## PdNiZn2 (Pmmm)
GGA-PBE results
density of states within about 0.4 eV of the Fermi level: 0.318 states/eV per atom

## SnGe3 (Pmn21)
GGA-PBE results
density of states within about 0.4 eV of the Fermi level: 0.091 states/eV per atom

## monoclinic SrCaN (P2/m), superlattice, 1/1 stacking
r²SCAN results
density of states within about 0.4 eV of the Fermi level: 0.285 states/eV per atom

## tetragonal Mn₂Co₂SbAs (P4̄m2), superlattice, 1/1 stacking
GGA-PBE results
density of states within about 0.4 eV of the Fermi level: 0.583 states/eV per atom
spin polarisation near the Fermi level: 80.94 %
largest spin moment on one atom: 3.291 μB

## monoclinic PtRuNi₂Si₂Ge₂ (Pm), superlattice, 1/1 stacking
GGA-PBEsol results
density of states within about 0.4 eV of the Fermi level: 0.346 states/eV per atom

## Ag
GGA-PBE results
density of states within about 0.4 eV of the Fermi level: 0.272 states/eV per atom
Drude plasma energy (mean over directions): 8.981 eV
resistivity times mean free path, ρλ (mean over directions): 8.692 10⁻¹⁶ Ω m²
expt.: plasma energy = 8.81 eV

## hexagonal TaTiB₄ (P6/mmm), superlattice, 2/2 stacking
GGA-PBEsol results
remark: doubtful
density of states within about 0.4 eV of the Fermi level: 0.213 states/eV per atom

## Mn2Fe2Pt2CoNi (Pm), 1 + 1 superlattice
GGA-PBEsol results
remark: doubtful: the average over energy may be far from the value at the Fermi level itself, and can even change the other way
density of states within about 0.4 eV of the Fermi level: 1.155 states/eV per atom

## HfZrV2Re2 (Pmma), 2 + 2 superlattice
GGA-PBEsol results
density of states within about 0.4 eV of the Fermi level: 0.636 states/eV per atom

## trigonal Be₂YNbSiGe (P3̄m1), superlattice, 2/2 stacking
r²SCAN results
density of states within about 0.4 eV of the Fermi level: 0.218 states/eV per atom

## orthorhombic YTiC₄ (Pmmm)
MS2 results
density of states within about 0.4 eV of the Fermi level: 0.252 states/eV per atom

## orthorhombic SnPbSi₄Ge₆ (Pmm2), superlattice, 1/1 stacking
SCAN results
density of states within about 0.4 eV of the Fermi level: 0.046 states/eV per atom

## tetragonal SrPd₂Ge₂ (I4/mmm)
GGA-PBEsol results
density of states within about 0.4 eV of the Fermi level: 0.539 states/eV per atom

## MnWSi2 (Amm2)
RPBE results
density of states within about 0.4 eV of the Fermi level: 0.697 states/eV per atom

## orthorhombic La₃Sc (Imm2)
r²SCAN results
density of states within about 0.4 eV of the Fermi level: 1.592 states/eV per atom

## TaNbGa6 (Cmme), 2 + 2 superlattice
GGA-PBE results
density of states within about 0.4 eV of the Fermi level: 0.229 states/eV per atom

## hexagonal Mn₂CuCoSnGe (P6̄m2), superlattice, 1/1 stacking
LDA results
density of states within about 0.4 eV of the Fermi level: 0.720 states/eV per atom
spin polarisation near the Fermi level: -30.05 %
largest spin moment on one atom: 3.465 μB

## tetragonal Ti₄CN (I4̄m2)
GGA-PBEsol results
density of states within about 0.4 eV of the Fermi level: 0.585 states/eV per atom

## hexagonal Ti₂TaAlC₂ (P6₃/mmc)
GGA-PBEsol results
density of states within about 0.4 eV of the Fermi level: 0.346 states/eV per atom

## monoclinic TaNbW₂Ge₂Si₆ (Pm), superlattice, 1/1 stacking
r²SCAN results
density of states within about 0.4 eV of the Fermi level: 0.237 states/eV per atom

## hexagonal LiAg₃ (P6₃/mmc)
r²SCAN results
density of states within about 0.4 eV of the Fermi level: 0.276 states/eV per atom

## tetragonal Fe₂Ni₂Co (P4/n), superlattice, 2/2 stacking
WC results
remark: doubtful: the average over energy may be far from the value at the Fermi level itself, and can even change the other way
density of states within about 0.4 eV of the Fermi level: 1.175 states/eV per atom
spin polarisation near the Fermi level: -51.35 %

## tetragonal In₂NaLiO₂ (P4/mmm), superlattice, 1/1 stacking
LDA results
remark: doubtful: the k-mesh, or the interpolation on it, may be too coarse
density of states within about 0.4 eV of the Fermi level: 0.215 states/eV per atom

## TaInS2 (P-6m2)
AM05 results
density of states within about 0.4 eV of the Fermi level: 0.337 states/eV per atom

## monoclinic Fe₂CoNiB₄ (Pm), superlattice, 1/1 stacking
r²SCAN results
remark: doubtful
density of states within about 0.4 eV of the Fermi level: 0.459 states/eV per atom
spin polarisation near the Fermi level: -14.04 %
largest spin moment on one atom: 1.795 μB

## monoclinic Hf₂Zr₂CN₃ (Cm), superlattice, 4/4 stacking
r²SCAN results
density of states within about 0.4 eV of the Fermi level: 0.266 states/eV per atom

## orthorhombic MnCoPt₃Ni₃ (Pmm2), superlattice, 1/1 stacking
r²SCAN results
density of states within about 0.4 eV of the Fermi level: 0.697 states/eV per atom
spin polarisation near the Fermi level: -42.07 %
largest spin moment on one atom: 3.847 μB

## tetragonal Pt₃As (I4/mmm)
LDA (VWN) results
density of states within about 0.4 eV of the Fermi level: 0.583 states/eV per atom

## Y2Au2SnGe (P3m1), 2 + 2 superlattice
r²SCAN results
remark: doubtful
density of states within about 0.4 eV of the Fermi level: 0.145 states/eV per atom

## tetragonal rutile VO₂
LDA results
density of states within about 0.4 eV of the Fermi level: 0.569 states/eV per atom
spin polarisation near the Fermi level: 61.41 %
largest spin moment on one atom: 0.769 μB

## tetragonal NiPtFe₂ (P4/mmm), superlattice, 2/2 stacking
LDA (VWN) results
density of states within about 0.4 eV of the Fermi level: 0.924 states/eV per atom
spin polarisation near the Fermi level: -46.45 %
largest spin moment on one atom: 2.795 μB

## orthorhombic Li₂HfV (Pmmm)
GGA-PBE results
density of states within about 0.4 eV of the Fermi level: 0.815 states/eV per atom
highest zone-centre vibration of the computed cell: 462.6 cm⁻¹